First-principles data

## Ca6MgCd3Ga2 [I4mm]
r2SCAN+D3(BJ) results
DOS within ~0.4 eV of E$_F$: 0.562 states/eV per atom

## CuGaW$_2$O$_6$ [R3]
HSE06 hybrid DFT results
computed band-gap energy: 0.0 eV

## CuTlTe2 [I-42d], -1% biaxial strain in the (001) plane
r2SCAN meta-GGA results
a: 6.244 Å
unit-cell edge length c: 12.81 Å
density: 6.959 g/cc
mean nearest-neighbour distance: 2.654 Å
shortest Te–neighbor distance in the first coordination shell: 2.570 Å
maximum first-shell bond length around tellurium: 2.570 Å

## MgLuCu3Ag [R3m], on the lattice of MgScCu3Ag
HSE06 hybrid DFT results
remark: without LO-TO splitting
highest phonon wavenumber at q = 0 (without LO–TO splitting): 275 cm^-1

## CaHfF$_6$ [C2/m]
r2SCAN meta-GGA results
ε$_s$: 5

## CdZn$_4$Se$_4$Te [R3m], at a pressure of 1.5 GPa
Stillinger-Weber (force field) results
V/N: 24 Å^3/atom

## BaAg$_3$Si [R3m]
HSE12s results
V/N: 24 Å^3/atom

## MgHgSe$_2$ [P2$_1$/m]
DFT (PBEsol) results
remark: without LO-TO splitting
highest phonon wavenumber at q = 0 (without LO–TO splitting): 316 cm^-1

## MgCdSe2 [P-4m2], -0.75% biaxial strain in the (100) plane
r2SCAN meta-GGA results
ε$_s$: 8

## Hf$_2$ZnN [P6$_3$/mmc], at a pressure of 4.5 GPa
r2SCAN meta-GGA results
relative volume change: -2.733 %

## GaAlNP [Cc]
PET-OMat-S (machine-learned potential) results
bulk modulus: 115 GPa

## Ca$_2$La$_2$Ag$_2$SeS$_5$ [Cm]
DD-r2SCANH+SOC results
computed direct band gap: 2.140 eV